Calculated properties

## bare α-Al₂O₃(0001) slab, gain peak (mostly the antisymmetric C-H stretch of CH3 bonded to N) in the infrared difference spectrum (after less before, reacting groups only, field normal to the surface, 20 cm-1 line width) of the step SiMe2(NMe2)2 → SiMe2(NMe2)* + NMe2*, 1.4 nm² cell
r2SCAN+rVV10 results
remark: not checked against measurements; other bonds also changed, which the equation doesn't show; the product may have lower forms
infrared intensity per cell of a single line as high as the gain peak: 10 km/mol

## cluster of 4 In atoms on a MoTe₂ monolayer, lowest form found, unreacted with the surface
r2SCAN+rVV10 results
remark: this method missed its lab check
per-atom dissociation energy of the supported cluster into isolated adatoms: 0.47 eV
adatom detachment energy (one atom, final state an isolated adatom): 1.14 eV
energy released per atom on forming the adsorbed cluster from free gas-phase atoms (positive if exothermic): 1.79 eV
E_2 + E_2 − E_N (adsorbed clusters, N the total number of atoms): 1.49 eV

## diffusion of the pair of substitutional B and a vacancy on Si sites along the coincidence interface of tetragonal MoSi2(110) with N-terminated TiN(111), matched at 4:9 surface cells, rotated by 0.1°, TiN strained by 0.9% and 0.6%
DFT-r2SCAN results
remark: this method missed its lab check; an idealized interface
energy change on moving the defect from bulk MoSi₂ to the boundary (negative if energetically favourable): -2.18 eV

## gallium zinc oxide (amorphous, 2 Ga per 1 Zn), nearest metal to an H on metal at an O vacancy holding one H (charge +1)
r2SCAN ΔSCF results
remark: not checked against measurements; a learned potential made the glass; without the cell's charged background, about 0.2 eV higher per unit of positive charge; some sites include a lasting rearrangement of the glass
Ga 2p binding energy minus its mean value in the defect-free film (averaged over 23 Ga sites): 0.06 eV
ΔE_B(Ga 2p) relative to the Ga average in the defect-free film (minimum of 23 Ga sites): -0.98 eV
Ga 2p core-level binding energy shift relative to the Ga average in the defect-free film (maximum over 23 sites where the atom is Ga): 0.63 eV
Ga 2p core-level binding energy shift relative to the Ga average in the defect-free film, averaged over the 18 sites bonded to 3 O and 1 H: 0.13 eV
Ga 2p core-level binding energy shift relative to the Ga average in the defect-free film, averaged over the 5 sites bonded to 4 O and 1 H: -0.20 eV

## amorphous Si₂N₂O surface with 1.7 NH₂/nm², 3.4 OH/nm² and 3.4 NH/nm², etch step (*NH)(*O)SiF2 + HF(g) → (*O)SiF3···*NH2 (HF adding across the Si-N back bond, with a neighbouring group of the surface as the proton's relay; once the site has reacted with 1 HF), at the Si that starts bonded to F at 1.58, F at 1.60, O at 1.62 and N at 1.68 Å, 1.18 nm² cell
HSE06-D3(BJ)//r2SCAN+rVV10 results
remark: its edge-sharing tetrahedra may be unusually reactive; one patch of a glass that a learned potential made; one site of one small amorphous model; the product has a lower form; the surface is metastable, as it has a lower form
theoretical electronic band gap of the product-adsorbed thin slab, with surface states included: 5.28 eV

## an As vacancy near the interface of Al2O3 on As-terminated In0.5Ga0.5As(001), 1.1 Å into the In0.5Ga0.5As from interface 1, the upper As-terminated (001) face of In0.5Ga0.5As against Al2O3, at a site bonded to 1 Al + 1 Ga + 1 In
HISS results
remark: one site in one model; not converged with the cell's size; the same calculation in HSE06 missed its lab check
Hubbard U of the defect level, U_eff, with q = +2 as the middle charge state: -0.56 eV

## niobium nitride NbN (#225), in shear on (110) along [001], other stresses relaxed
DFT-r2SCAN results
remark: not checked against measurements; in r2SCAN the structure is unstable, or nearly so, even before it's strained; another distortion may set in much earlier; earlier instabilities weren't tested; the crystal gives way abruptly
critical engineering shear strain at the stress peak: 48.1 %

## a free-standing (111) film of 5 cation layers cut from non-polar orthorhombic (Pbcn) Hf0.5Zr0.5O2, indexed on a 4.9 × 5.7 × 5.2 Å cell, Hf and Zr in alternate planes, with 2 × (O replaced by 2 F) on each face per 48 Å² cell
one-shot HSE06 on r2SCAN+rVV10 orbitals and geometries results
remark: not checked against measurements; the k-mesh can miss a band edge
depth of the bulk conduction band minimum below the higher of the two surface vacuum levels: 3.52 eV
χ (bulk CBM, lower-E_vac side): 3.45 eV

## individual W atom on the (110) surface of Nb
RPBE results
remark: the same calculation in r2SCAN+rVV10 missed its lab check on metal adatoms
adatom adsorption energy, E_ads = E(slab+atom) − E(slab) − E(atom): -5.572 eV

## interstitial H near the Si(111)/SiO₂ interface, 2.0 Å into the amorphous SiO2 from interface 1, bonded to 1 O at charge +1, bonded to 1 Si at charge -1
HISS results
remark: one site in one model; its rebonding leaves an atom further out short of a bond; the defect moves or rebonds away from this site; its depth differs with its charge; the same calculation in HSE06 missed its lab check
Hubbard U of the defect level, U_eff, with q = 0 as the middle charge state: 0.43 eV

## α-cristobalite SiO2(101) with 4.9 single silanols per nm², reaction O-H* + O-AlMe(OiPr)* → (O)2Al(OiPr)* + CH4 (later ligand exchange; following O-H* + AlMe2(OiPr) → O-AlMe(OiPr)* + CH4; the grafted Al is bonded to one O and one OH of the surface), 1.63 nm² cell
r2SCAN+rVV10 results
pre-reaction HOMO level of the slab relative to E_vac: -6.75 eV
E_LUMO of the slab vs. vacuum (before the step): -1.47 eV
change in outward dipole moment per cell from the initial surface to the transition state: 0.36 e Å

## Ge(111), with one H on each top Ge atom, etch step (*Ge)Ge(OH)3 + H2O(g) → *GeH + Ge(OH)4(g) (H2O breaking the last Ge-Ge back bond), 1.25 nm² cell
RPBE//r2SCAN+rVV10 results
remark: not checked against measurements
ΔE_ads prior to reaction (< 0 when bound): -0.20 eV
ΔE (separated reactants → separated products): 0.09 eV
energy of the adsorbed products relative to the separated reactants: 0.29 eV
energy required to desorb the volatile reaction product: -0.20 eV